DFT results

Crystal, Symmetry, Case, Theory, Remark, Result
HfNb5Ti4Si6, Amm2, -, DFT-PBE, -, density of states within about 0.4 eV of the Fermi level 0.735 states/eV per atom
Al4HfZrC5, R3m, "+3% biaxial strain in the (0001) plane, other dimensions held", DFT-r2SCAN, -, "density of states within about 0.4 eV of the Fermi level 0.141 states/eV per atom; energy relative to the unstrained cell 32.40 meV/atom; mean in-plane stress, positive in tension 13.71 GPa"
Hf4AlC3, P6_3/mmc, -, DFT-PBE, -, density of states within about 0.4 eV of the Fermi level 0.226 states/eV per atom
TaSiC2, P3m1, P3m1 order with 25% unlike pairs, DFT-PBE, -, density of states within about 0.4 eV of the Fermi level 0.233 states/eV per atom
CaNi2O4, Cmcm, -, DFT-PBE, -, density of states within about 0.4 eV of the Fermi level 0.458 states/eV per atom; spin polarisation near the Fermi level 15.93 %; largest spin moment on one atom 0.714 μB; energy relative to the I41/a structure 3.97 meV/atom
ZrMo5N6, C2/m, +3% biaxial strain in the (010) plane, rev-vdW-DF2, -, density of states within about 0.4 eV of the Fermi level 0.438 states/eV per atom
Nb5Cu4Si4, I4/m, +1% biaxial strain in the (001) plane, DFT (LDA), -, density of states within about 0.4 eV of the Fermi level 0.362 states/eV per atom
La2ScIn9, P-3m1, "+3% biaxial strain in the (0001) plane, other dimensions held", DFT-PBEsol, -, "density of states within about 0.4 eV of the Fermi level 0.521 states/eV per atom; mean in-plane stress, positive in tension 3.564 GPa"
HfW7N8, Cmmm, on the lattice of HfNb7N8, DFT-PBEsol, -, density of states within about 0.4 eV of the Fermi level 0.505 states/eV per atom
Ti3Nb2Al3, P6_3/mcm, "+1.5% biaxial strain in the (10-10) plane, other dimensions held", vdW-DF-C09, -, density of states within about 0.4 eV of the Fermi level 0.895 states/eV per atom
Co3PdB2, Fmm2, no spin, DFT-PBE, doubtful, density of states within about 0.4 eV of the Fermi level 1.274 states/eV per atom
WSi2C3, P3m1, -, rev-vdW-DF2, "doubtful: the average over energy may be far from the value at the Fermi level itself, and can even change the other way", density of states within about 0.4 eV of the Fermi level 0.301 states/eV per atom
Lu2CoAl8, P4/mmm, +1.5% shear strain between [100] and [001], DFT-PBEsol, -, density of states within about 0.4 eV of the Fermi level 0.319 states/eV per atom; energy relative to the unstrained cell 0.861 meV/atom; shear stress 1.079 GPa
Sn5Si9, R3m, on the lattice of Ge5Si9, DFT-PBEsol, -, density of states within about 0.4 eV of the Fermi level 0.117 states/eV per atom
HfZr2NbO8, Pmm2, -, SCAN, doubtful, density of states within about 0.4 eV of the Fermi level 0.255 states/eV per atom
ZrTa2Nb3N6, C2/m, -, DFT-r2SCAN, doubtful: the cell's symmetry or starting geometry may have kept it from a lower structure, density of states within about 0.4 eV of the Fermi level 0.410 states/eV per atom
Re3O4, R-3m, at 6 GPa, DFT-PBE, -, density of states within about 0.4 eV of the Fermi level 0.435 states/eV per atom
Co3S4, Fd-3m, +1.5% uniaxial strain along [001], DFT-r2SCAN, -, "density of states within about 0.4 eV of the Fermi level 0.644 states/eV per atom; energy relative to the unstrained cell 1.171 meV/atom; uniaxial stress, positive in tension 1.923 GPa"
La3FeAl2O9, P4/mmm, +1% biaxial strain in the (110) plane, DFT-PBEsol, -, "density of states within about 0.4 eV of the Fermi level 0.184 states/eV per atom; spin polarisation near the Fermi level -57.41 %; energy relative to the unstrained cell 2.571 meV/atom; mean in-plane stress, positive in tension 4.089 GPa"
Hg3Cd3STe5, Pmmm, at 6 GPa, DFT-PBE, -, density of states within about 0.4 eV of the Fermi level 0.343 states/eV per atom
W3MoSi8, P2/m, +3% biaxial strain in the (010) plane, DFT-PBEsol, -, "density of states within about 0.4 eV of the Fermi level 0.164 states/eV per atom; energy relative to the unstrained cell 39.48 meV/atom; mean in-plane stress, positive in tension 14.70 GPa"
MnPt2Pd9, P-3m1, -, DFT-r2SCAN, doubtful, density of states within about 0.4 eV of the Fermi level 1.026 states/eV per atom; spin polarisation near the Fermi level -26.80 %
Ga7SbAs8, Pm, -, DFT-PBEsol, -, density of states within about 0.4 eV of the Fermi level 0.195 states/eV per atom
YScV2Si4S4, I4mm, "+2.4% biaxial strain in the (001) plane, other dimensions held", DFT-r2SCAN, -, "density of states within about 0.4 eV of the Fermi level 0.445 states/eV per atom; mean in-plane stress, positive in tension 6.206 GPa"
Fe9PtPd2, P4/mmm, +0.5% biaxial strain in the (001) plane, DFT-PBEsol, -, "density of states within about 0.4 eV of the Fermi level 1.147 states/eV per atom; spin polarisation near the Fermi level -45.76 %; largest spin moment on one atom 2.676 μB; energy relative to the unstrained cell 0.123 meV/atom; mean in-plane stress, positive in tension 0.258 GPa"
TaNbCN, P3m1, -, DFT-PBE, -, density of states within about 0.4 eV of the Fermi level 0.506 states/eV per atom; energy relative to the Imm2 order -0.115 meV/atom
Mo3ReS4Se4, P-6m2, -, DFT-PBEsol, -, density of states within about 0.4 eV of the Fermi level 0.266 states/eV per atom; largest spin moment on one atom 0.085 μB
Au4In7Sb, Amm2, -3% uniaxial strain along [010], DFT-PBEsol, doubtful, density of states within about 0.4 eV of the Fermi level 0.323 states/eV per atom
TiMo2SnS8, C2/m, +0.8% biaxial strain in the (001) plane, DFT-r2SCAN, -, "density of states within about 0.4 eV of the Fermi level 0.483 states/eV per atom; energy relative to the unstrained cell 0.821 meV/atom; mean in-plane stress, positive in tension 0.963 GPa"
VMo2NbO8, Pmmm, at 3 GPa, DFT-r2SCAN, doubtful, density of states within about 0.4 eV of the Fermi level 0.577 states/eV per atom
Zr2NbCN2, Cm, Cm order with 44% unlike pairs, DFT-r2SCAN, "doubtful: the average over energy may be far from the value at the Fermi level itself, and can even change the other way", density of states within about 0.4 eV of the Fermi level 0.426 states/eV per atom
Ba4HfSnNb2O12, P4/mmm, -, DFT (LDA), doubtful, density of states within about 0.4 eV of the Fermi level 0.233 states/eV per atom